Ba₄Bi₅As₂ [P2/m]
functional: r²SCAN+rVV10
ρ_calc: 7.48 g/cm³
decomposition energy (negative if stable): 40 meV/atom
cohesive energy: 3.43 eV per atom
DOS at E_F: 0.38 per eV per atom

Ba₃HfTi₂N₆ [P4/nmm]
functional: r2SCAN
net magnetization: 0.00 μB/atom